{"compound": "SrAc₂HfO₆", "space_group": "No. 146", "method": "DFT-r2SCAN", "m_e* in the ab plane [m_e]": 0.47, "electron effective mass along the c axis [m_e]": 0.33}
{"compound": "ScGeTaO₆", "space_group": "No. 102", "method": "DFT-r2SCAN", "m_e* in the ab plane [m_e]": 2.9, "electron effective mass along the c axis [m_e]": 0.56}
{"compound": "SrPd2S3", "space_group": "P41212", "method": "DFT-r2SCAN", "m_e* in the ab plane [m_e]": 1.2, "electron effective mass along the c axis [m_e]": 0.55}
{"compound": "Eu3GdV4O16", "space_group": "C222", "method": "DFT-r2SCAN", "electron effective mass along a [m_e]": 11}
{"compound": "C₉H₉NNaO₇PS", "space_group": "No. 2", "method": "r²SCAN+rVV10", "b-axis electron effective mass [m_e]": 1.6, "electron mass in a direction 6° away from the perpendicular to the b–c plane [m_e]": 9.8}
{"compound": "Sc₂GaVO₆", "space_group": "No. 146", "method": "r²SCAN+U", "m_e* in the ab plane [m_e]": 33, "electron effective mass along the c axis [m_e]": 12}
{"compound": "Sc₂CrSbO₈", "space_group": "No. 65", "method": "r²SCAN+U", "electron effective mass along a [m_e]": 1.7, "b-axis electron effective mass [m_e]": 4.9, "electron effective mass along the c axis [m_e]": 8.6}
{"compound": "NdGdCu2O2S2", "space_group": "P4mm", "method": "DFT-r2SCAN", "m_e* in the ab plane [m_e]": 0.36, "electron effective mass along the c axis [m_e]": 0.60}
{"compound": "PdPS", "space_group": "No. 60", "method": "r²SCAN+rVV10", "electron effective mass along the c axis [m_e]": 0.47, "b-axis electron effective mass [m_e]": 0.77, "electron effective mass along a [m_e]": 4.4}
{"compound": "AgBSe2", "space_group": "Cc", "method": "DFT-r2SCAN", "effective electron mass at 6° to the ab-plane normal [m_e]": 0.38, "b-axis electron effective mass [m_e]": 1.2, "effective electron mass at 6° to the a direction [m_e]": 1.8}
{"compound": "SiO2", "space_group": "C2221", "method": "DFT-r2SCAN", "electron effective mass along a [m_e]": 0.55, "b-axis electron effective mass [m_e]": 0.56, "electron effective mass along the c axis [m_e]": 0.56, "measured": "SiO2 (amorphous): electron mass = 0.5 m_e (film, tunnelling effective mass, thermally grown thin oxide, Fowler-Nordheim tunnelling)"}
{"compound": "C14H14Cl2Sn", "space_group": "C2/c", "method": "r²SCAN+rVV10", "effective electron mass at 14° to the ab-plane normal [m_e]": 2.0, "b-axis electron effective mass [m_e]": 3.4, "effective electron mass at 14° to the a direction [m_e]": 6.1}
{"compound": "CsMnFeCl6", "space_group": "P312", "method": "r²SCAN+U+rVV10", "m_e* in the ab plane [m_e]": 23}
{"compound": "ZnHfO₃", "space_group": "No. 167", "method": "DFT-r2SCAN", "m_e* in the ab plane [m_e]": 0.37, "electron effective mass along the c axis [m_e]": 0.57}
{"compound": "RbMnSnBr₅", "space_group": "No. 15", "method": "r²SCAN+U+rVV10", "electron effective mass in a direction tilted 11 degrees from the c axis [m_e]": 1.6, "b-axis electron effective mass [m_e]": 1.8, "electron mass in a direction 11° away from the perpendicular to the b–c plane [m_e]": 2.0}
{"compound": "BaBiTe₂F", "space_group": "No. 129", "method": "r²SCAN+rVV10", "m_e* in the ab plane [m_e]": 0.14, "electron effective mass along the c axis [m_e]": 30}
{"compound": "Na2Mn2TiSe6", "space_group": "C2/m", "method": "DFT-r2SCAN", "b-axis electron effective mass [m_e]": 1.2, "electron mass in a direction 16° away from the perpendicular to the b–c plane [m_e]": 1.9, "electron effective mass in a direction tilted 16 degrees from the c axis [m_e]": 5.0}
{"compound": "KNiAsCl₆", "space_group": "No. 149", "method": "r²SCAN+U+rVV10", "m_e* in the ab plane [m_e]": 20, "electron effective mass along the c axis [m_e]": 17}
{"compound": "C₁₀H₂₀Cl₂CuN₄O₁₀", "space_group": "No. 2", "method": "r²SCAN+rVV10", "effective electron mass at 9° to the [11̄0] direction [m_e]": 15, "effective electron mass at 13° to the [110] direction [m_e]": 18}
{"compound": "TlAsO₃", "space_group": "No. 148", "method": "r²SCAN+rVV10", "m_e* in the ab plane [m_e]": 0.64, "electron effective mass along the c axis [m_e]": 3.9}
{"compound": "Bi₃AuO₆", "space_group": "No. 10", "method": "DFT-r2SCAN", "b-axis electron effective mass [m_e]": 0.69, "effective electron mass at 8° to the a direction [m_e]": 1.2, "effective electron mass at 8° to the ab-plane normal [m_e]": 4.5}
{"compound": "orthorhombic K₂SO₄", "method": "DFT-r2SCAN", "electron effective mass along a [m_e]": 0.51, "electron effective mass along the c axis [m_e]": 0.53, "b-axis electron effective mass [m_e]": 0.53}
{"compound": "KTl₂BSe₃", "space_group": "No. 11", "method": "r²SCAN+rVV10", "b-axis electron effective mass [m_e]": 0.27, "effective electron mass at 14° to the ab-plane normal [m_e]": 0.76, "effective electron mass at 14° to the a direction [m_e]": 1.8}
{"compound": "CsTmCdTe3", "space_group": "Cmcm", "method": "r²SCAN+rVV10", "electron effective mass along a [m_e]": 0.21, "electron effective mass along the c axis [m_e]": 1.1, "b-axis electron effective mass [m_e]": 3.5}
{"compound": "Rb2Sn2SbP", "space_group": "P3m1", "method": "r²SCAN+rVV10", "m_e* in the ab plane [m_e]": 0.21, "electron effective mass along the c axis [m_e]": 0.90}
{"compound": "C₆H₂₀N₂O₉Pt", "space_group": "No. 2", "method": "r²SCAN+rVV10", "effective electron mass at 5° to the a direction [m_e]": 19, "electron effective mass at 12° from the b axis [m_e]": 49}
{"compound": "SnP₂O₆", "space_group": "No. 9", "method": "DFT-r2SCAN", "effective electron mass at 21° to the ab-plane normal [m_e]": 0.90, "electron effective mass along [101̄] [m_e]": 1.9, "b-axis electron effective mass [m_e]": 2.6}
{"compound": "RbHgUCl₆", "space_group": "No. 163", "method": "r²SCAN+rVV10", "electron effective mass along the c axis [m_e]": 42}
{"compound": "PdPaBr6", "space_group": "C2/m", "method": "r²SCAN+rVV10", "electron effective mass along the c axis [m_e]": 0.54, "b-axis electron effective mass [m_e]": 30}
{"compound": "Rb₄CdBr₆", "space_group": "No. 167", "method": "r²SCAN+rVV10", "m_e* in the ab plane [m_e]": 0.47, "electron effective mass along the c axis [m_e]": 0.46}
{"compound": "KZnPuCl₆", "space_group": "No. 163", "method": "r²SCAN+rVV10", "m_e* in the ab plane [m_e]": 46}
{"compound": "K3Pm2DyS6", "space_group": "C2/m", "method": "r²SCAN+rVV10", "b-axis electron effective mass [m_e]": 0.50, "electron effective mass along a [m_e]": 0.50, "conduction-band effective mass normal to the (001) plane [m_e]": 0.72}